Within PBE0-D3(BJ)//ωB97X-D3(BJ), the gas-phase dissociation Y(NH2)(OiPr)2 → Y(OiPr)2 + NH2 (remark: not checked against measurements) is found to have a bond dissociation energy at 0 K of 3.85 eV. Within harmonic transition-state theory on optB88-vdW//rev-vdW-DF2, the formation of Mo(PF3)* and PF3* from Mo(PF3)2* on the Mo/N-terminated (001) facet of β-phase Mo2N (remark: the same calculation in rev-vdW-DF2 missed its lab check on barriers; the barrier may be far too high, as the path may not begin at the reactant's lowest pose; no saddle, as the path falls straight to the products) is found to have a decadic logarithm of the forward rate coefficient in s⁻¹ at 200 °C of 4.8, a decadic logarithm of the forward rate coefficient in s⁻¹ at 300 °C of 6.3, a decadic logarithm of the forward rate coefficient in s⁻¹ at 400 °C of 7.3 and a log10 kb (s⁻¹ per site, unit coverages) at 300 °C of 8.6. the reaction H2* → 2 H* on Al-terminated NiAl(100) was studied in r2SCAN+rVV10//rev-vdW-DF2 (remark: not checked against measurements), where its ΔE_rxn (species adsorbed separately) equals -1.13 eV. A surface Si atom (bonded to 3 Si, and to Mn of the adsorbate; 0.1 Å above the adsorbate-free surface's top heavy atom) beside the adsorbed product of the step Si-H* + MnCp2 → Si-Mn(C5H5)* + CpH on Si(100)-(2×1):H with H–Si–Si–H dimers (adsorbed at a surface density of 0.85 × 10¹⁴ per cm²) was studied in r2SCAN+rVV10 (remark: the product may have lower forms), where its smallest bond length d(Si–Si) equals 2.36 Å, its largest bonded Si–Si distance equals 2.42 Å and its substrate–adsorbate bond distance d(Si–Mn) equals 2.44 Å. Within RPBE//rev-vdW-DF2, AlH3Cl(ads) → AlH2Cl(ads) + H(ads) on RuAl(110) with mixed Al/Ru termination (remark: this method puts whole depositions too far uphill) is found to have a ΔE_rxn (species adsorbed separately) of -1.09 eV. Mo at the Σ9 (114)[1-10] symmetric tilt grain boundary in fcc Ir (areal solute density 0.8 atoms/nm²) was studied in r²SCAN (remark: this method missed its lab check; a lower structure may exist), where its segregation energy at the most stable site, relative to the most stable site in bulk Ir (negative = bound) equals -0.34 eV. A pair made of a substitutional yttrium impurity at the hafnium site and an oxygen vacancy in ferroelectric orthorhombic hafnium dioxide (charge-state-specific ground-state geometry) was studied in DD-r2SCAN (remark: the supercell may bias an open shell's anisotropy; not checked against measurements), where its lowest eigenvalue of the elastic dipole tensor in charge state 0 (positive for lattice expansion) equals 4.7 eV, its intermediate principal elastic dipole component, charge 0 (sign convention: positive = expansive) equals 5.7 eV and its largest principal value of the elastic dipole tensor in charge state 0 (positive for lattice expansion) equals 8.3 eV. Within GGA-PBEsol, an interstitial hydrogen atom in zinc-blende ZnTe (net charge -1 e) (remark: rough, as an atom is too loosely held to be harmonic) is found to have a H–Zn stretching force constant for the nearest Zn atom of 3.8 eV/Å², a H–Zn stretching force constant for the 2nd nearest Zn atom of 3.2 eV/Å², a radial force constant per pair for the 3rd to 4th shortest H–Zn distances of -0.1 eV/Å², a H–Te stretching force constant for the nearest Te atom of 0.3 eV/Å², a radial force constant kr between H and each of the 2nd to 3rd closest neighbouring Te atoms of 0.9 eV/Å² and a bond-stretching force constant k between H and its 4th through 5th closest Te atoms of 0.9 eV/Å². Within r2SCAN+rVV10, a threefold-coordinated Si atom with one dangling bond and three Si neighbours, near the interface between HfO2 and Si(001) (0.7 Å into the Si from interface 2, the lower (001) face of Si against HfO2, total charge 0, reaction: Si• + HF → Si-F + H) (remark: one path at one site in one model; the released atom ends up bonded, not free; more than one step, with one saddle converged; a carrier stays in the bands, so the reacting atoms have another charge; not checked against measurements) is found to have a reverse reaction barrier of 0.92 eV. Within B3LYP-D4/C-PCM, the second transition state in the aqueous cleavage of the Si-Si bond of SiF2-Si on an edge of a ten-atom cage cut from silicon and capped with H, as on a (100) face (a cluster model of silicon) by OH⁻ with N(CH3)4⁺ (3 further explicit waters, etchant at 1 mol/L, its parts already together, associative path; at this point: Si-Si breaks) is found to have a Si–Si(leaving group) distance of 3.485 Å and an imaginary frequency (absolute value) of 39 cm^-1. Within RPBE on r2SCAN geometries, zirconium diffusion by exchange with a vacancy in tetragonal Nb4N3 (space group I4/mmm, #139) (substitutional on the Nb site, paired with V_Nb) (remark: the same calculation in r2SCAN missed its lab check) is found to have an Ea for diffusion at constant cv of 3.71 eV. tetragonal (P42/nmc) Hf0.75Zr0.25O2 with Sr on 3.12% of the cation sites and compensating vacancies on 1.56% of the O sites (stress-free, one quasi-random Hf23Zr8SrO63 cell) was studied in HSE06 on r2SCAN+rVV10 geometries (remark: the same calculation in r2SCAN+rVV10 missed its lab check; the tetragonal cell is distorted, and is tetragonal only on average), where its energy relative to the polar orthorhombic Pca2_1 phase equals 33.6 meV per formula unit. Y-substituted polar orthorhombic HfO2 with Y on 12.5% of cation sites and 3.12% of the O sites vacant to compensate it (+2% biaxially strained (001) film, disorder represented by a single Hf28Y4O62 SQS, concerted polarization flip via Pbcm as the oxygens pass between cations from one side of their plane to the other) was studied in DFT-LDA (remark: not checked against measurements), where its transition-state energy for polarization switching, relative to the initial polar state equals 177.3 meV per formula unit, its energy of the polarization-reversed state with respect to the starting state, for a fixed dopant arrangement equals 20.0 meV per formula unit and its Ps = ΔP/2 along the c axis equals 69.1 μC cm⁻². The band of the skeletal bend at Zr bonded to three N and two O (mixed with the torsion of CH3 bonded to N; skeletal bend at N bonded to two C and Zr; one mode per cell) at the reacting site after the step Hf-O-H* + Zr(NMe2)4 → Hf-O-Zr(NMe2)3* + HNMe2 (earlier: HfCl4 binds at O-H and loses Cl as HCl, then H2O replaces the grafted group's Cl with OH, releasing HCl (three times)) on α-cristobalite SiO2(101) with 4.9 single silanols per nm² (1.6 nm² cell) was studied in r2SCAN+rVV10 (remark: not checked against measurements; the product may have lower forms; less sure, as it couples to atoms that were held), where its IR band intensity per simulation cell (electric field along the surface normal) equals 0.4 km/mol. An In atom (bonded to 6 O; to 5 O without the defect; 3.90 Å from the defect) at an O vacancy with one H 3.3 Å away (charge -1; as H on metal; the missing O was bonded to 1 In and 2 Ga; the metals nearest to the vacant site are In at 1.5 Å, Ga at 1.7 Å, Ga at 2.7 Å, Ga at 3.5 Å and In at 3.7 Å) in amorphous InGaO_x (In/Ga = 1/1) was studied in LAK on r2SCAN geometries (remark: such values missed their lab check, which had only other elements; a learned potential made the glass; metals trap two of the electrons, and in HSE06 such forms are almost never as stable as charge +1), where its ¹¹⁵In C_Q equals 239 MHz. Within HSE06 ΔSCF on r2SCAN+rVV10 geometries, a Cl atom (bonded to Ti of the surface) of reacted SiMe3Cl (split into C3H9Si (on O) and Cl (on Ti)) on pristine rutile TiO2(110) (adsorbed at a surface density of 0.87 × 10¹⁴ per cm²) (remark: its lab check passed, but had no case like this; other products may be lower) is found to have a Cl 2p3/2 core ionization energy (relative to the vacuum level of the surface with no adsorbate, calibrated using one experimental peak) of 203.98 eV. A pair made of a substitutional lanthanum impurity at the zirconium site and an oxygen vacancy in tetragonal ZrSiO4 (zirconium orthosilicate) (space group I4_1/amd, #141) (net charge -1 e) was studied in r²SCAN (remark: such values missed their lab check; the frozen core may make Si's shifts 10 to 20% too large), where its initial-state Si 2p core-level binding energy shift relative to the pristine crystal for an atom 2.4 Å from the defect center equals -0.94 eV and its initial-state Si 2p core-level binding energy shift relative to the pristine crystal for an atom 3.0 Å from the defect center equals -0.43 eV. Within r2SCAN+rVV10, a shorted Hf0.5Zr0.5O2-based FeCAP (Pca21 phase, (001) orientation) with MoSi2(001) electrodes terminated by silicon (8 cation planes thick, ordered alloy, tetragonal MoSi2 strained to fit the film, abrupt single-domain model, polarization counted from cubic fluorite, polarized from bottom to top, with one O moved from the film's outermost layer into the electrode at the top interface, one per 53 Å², neutral cell, planes counted from the interface that the polarization points away from) (remark: not checked against measurements) is found to have a DOS at the Fermi level in cation layer 5 of 2.4e-05 per eV per cation and a DOS at the Fermi level in cation layer 6 of 0.00031 per eV per cation. Within HSE06 ΔSCF on r2SCAN geometries, Be on Ga's site next to S on As's site in CuAu-I ordered InGaAs2 (space group P-4m2) (In and Ga in alternate (001) planes (the real alloy is mostly random), charge 0, atom: S with 1 Be at 2.31 Å, 1 Ga at 2.51 Å and 2 In at 2.64 Å, part of the defect) (remark: such values missed their lab check, which had only other elements; one k-point can split like atoms by about 0.3 eV) is found to have a S 2p BE shift referenced to the sulfur-on-arsenic defect with charge +1 of -0.25 eV. the aqueous MoO2(OH)-OMoO2OH + H2PO4⁻ reaction (Mo–O cleavage, MoO3 cluster model) (1 M etchant, 3 more waters treated explicitly, bond from the metal to the incoming group forms first) was studied in PBE0-D3(BJ)/SMD//B3LYP-D4 (remark: this method missed its lab check; the metal has fewer neighbors than in many solids, so may react far more easily than its film; the metal may hold too few waters; ωB97M-V's barriers on metals are below measured ones; forms with a further bridge, which can be much lower, were left out), where its effective activation Gibbs energy at 25 °C (maximum rise above the lowest preceding minimum, reactants included) equals 41.9 kJ/mol and its log10 of the Eyring rate constant per bond (s⁻¹) at 25 °C and 1 M etchant equals 5.4. An In atom (neighbours O at 2.07, 2.12, 2.17, 2.20 and 2.22 Å; nearest metal Zn at 2.89 Å; 3.71 Å from the defect) at an O vacancy holding one H (charge 0; as H on metal; the missing O was bonded to 3 In; nearest metals In at 1.8 Å, In at 2.0 Å, In at 2.2 Å, Zn at 3.1 Å and Zn at 3.3 Å) in low-density a-InGaZnO4 model with ρ = 4.75 g·cm⁻³ was studied in r²SCAN (remark: a learned potential made the glass; it may ionize in a larger cell; this form is never the stable one in HSE06), where its local s spin magnetization inside the PAW sphere equals 0.001 electrons, its p-projected spin density integrated over the atomic PAW sphere equals 0.000 electrons and its atomic d spin population ρd within the PAW radius equals 0.000 electrons. Within r2SCAN on HSE06 geometries, Hf on Al's site next to Y on Al's site in wurtzite AlN (space group P63mc) (charge 0, spin 1/2, about C1 symmetry, nucleus: Hf with 4 N at 2.02 to 2.10 Å, part of the defect and with the most spin) (remark: hardly checked against measurements for such a metal; the orbital term is left out, and may be large; the isotropic part lacks core polarization) is found to have an isotropic component of the ¹⁷⁷Hf hyperfine tensor of 113 MHz and a ¹⁷⁷Hf anisotropic hyperfine parameter b (A∥ = a + 2b) of 24.6 MHz. Within rev-vdW-DF2 on r2SCAN+rVV10 geometries, one CH4 molecule in vitreous TiSi2O6 (lowest-energy site in one cell, centered 2.75 Å from the nearest atom of the pristine glass, shortest contact H–O 2.48 Å) (remark: not checked against measurements; a learned potential made the glass; bonds of the glass change; counted from a lower form of the glass) is found to have a gas insertion energy E_ins (w.r.t. the free gas, negative for binding) of 0.11 eV. a freestanding (011)-oriented monoclinic Hf0.5Zr0.5O2 (P21/c) thin film with a thickness of 8 cation layers (hafnium and zirconium occupying alternate planes, 1 NH3 added to each face of the 38 Å² cell) was studied in r2SCAN+rVV10 (remark: not checked against measurements; sensitive to the arrangement of H), where its mean Bader charge of the cations in cation layer 1 from the higher-vacuum-level face equals 2.63 e, its mean Bader charge of the cations in cation layer 2 from the higher-vacuum-level face equals 2.65 e, its mean Bader charge of the cations in cation layer 3 from the higher-vacuum-level face equals 2.66 e, its mean Bader charge of the cations in cation layer 4 from the higher-vacuum-level face equals 2.66 e, its mean Bader charge of the cations in cation layer 5 from the higher-vacuum-level face equals 2.66 e and its mean Bader charge of the cations in cation layer 6 from the higher-vacuum-level face equals 2.66 e. The band of the Zr-O stretch of O bonded to Hf and Zr (mixed with the antisymmetric Zr-O stretch of O bonded to Hf and three Zr; one mode per cell) at the reacting site before the step O-H* + O-HfCl3* → (O)2HfCl2* + HCl (earlier: HfCl4 binds at O-H and loses Cl as HCl) on OH-terminated monoclinic ZrO2(-111) (4.5 bridging OH nm⁻²) (computational cell 1.3 nm² in area) was studied in GGA-PBEsol, where its mean internuclear distance r of the bonds taking part in the stretch equals 2.004 Å. germanium-doped AlP (F-43m) with a dopant concentration of 3.8×10²⁰ atoms/cm³ (1.56% of the aluminum replaced) (neutral dopants on a regular lattice, r2SCAN cell of the dopant-free crystal, SOC off) was studied in LAK on r2SCAN geometries (remark: not checked against measurements; one dopant per cell can't show mixed charge states; dopant states pin the Fermi level, so the carrier count is an estimate), where its no. of mobile electrons per dopant atom equals 0.36. Within RPBE at r2SCAN's lattice, a substitutional sodium impurity at the gallium site in wurtzite gallium(III) nitride (space group P6_3mc, #186) (charge -2, C3v symmetry, local vibrational mode: the highest of 7, mostly of atoms other than the defect's Na, 2-fold degenerate) (remark: may lie within the host's longitudinal optical band) is found to have a harmonic vibrational frequency of 769 cm^-1. an intermediate of the gas-phase ligand exchange Ga(C2H5)2(CH3) + Al(CH3)3 → Ga(C2H5)(CH3)2 + Al(C2H5)(CH3)2 (singlet, with both the old and the new bonds) was studied in ωB97X-D3(BJ), where its entropy with respect to the infinitely separated reactants (298 K, 1 bar) equals -210.0 J/(mol K), its additional inter-reactant Ga–Al bond distance equals 2.55 Å, its Ga-Al Mayer bond order (extra bond between the reactants) equals 0.22 and its total Hirshfeld charge of the reactant 1 fragment equals 0.05 e. Within RPBE//r2SCAN+rVV10, the etch step (*Ge)GeCl3 + Cl(g) → *Ge• + GeCl4(g) (Cl• breaking the last Ge-Ge back bond) on Ge(111), with one H on each top Ge atom (1.25 nm² cell) (remark: not checked against measurements; its electronic state is in doubt; without the halogen atom's spin-orbit coupling) is found to have a ΔE_rxn (separated reactants → separated products) of -1.88 eV and a ΔE_rxn (separated reactants → adsorbed products, before desorption) of -1.70 eV. Within DD-r2SCAN, Al on Si's site next to Si on N's site in beta-Si3N4 (space group P63/m) (on the N site with 3 Si neighbours at a mean 1.73 Å, net spin 0 μB at charge 0 and 1 μB at charge -1, in a metastable form at charge -1) (remark: one charge is never the lowest (negative U); the pair isn't bound at some charges; such barriers missed their lab check, and real ones can be far lower) is found to have a classical electron capture barrier at charge 0 from the configuration coordinate diagram of 0.29 eV and a Marcus electron-capture barrier, q = 0 of 0.12 eV. Within HSE, a Ga vacancy near the interface of Si3N4 on the polar faces of Al0.25Ga0.75N (3.2 Å into the Al0.25Ga0.75N from interface 1, the metal face, (0001), of Al0.25Ga0.75N against Si3N4, at a site bonded to 4 N) (remark: one site in one model; this method missed its lab check) is found to have a 0/-1 trap level above the Al0.25Ga0.75N valence band edge of 1.61 eV, an Ec − E(0/-1), Al0.25Ga0.75N of 2.11 eV, an E(0/-1) − EV, with EV of amorphous Si3N4 of 0.82 eV, an EC − Et (0/-1, a-Si3N4) of 3.62 eV, a -1/-2 trap level above the Al0.25Ga0.75N valence band edge of 1.92 eV and an Ec − E(-1/-2), Al0.25Ga0.75N of 1.80 eV. an excess carbon atom in a-TaC (one cell, lowest-energy site, 5 × Ta at 2.04, 2.11, 2.23, 2.25, 2.28 Å, zero-point energy not included) was studied in PBEsol on rescaled r2SCAN geometries (remark: not checked against measurements; a learned potential made the glass), where its dissolution energy at the most stable site, per atom, with diamond as reference equals -0.05 eV.